Simulation summary

PBE+D3(BJ) run on Hf2ZrSe6 [R-3], neutral vacancy on the Hf sublattice, 36-atom cell finished: mean outward shift of the defect site's first shell of neighbours = -0.007 Å, largest shift of a host atom = 0.072 Å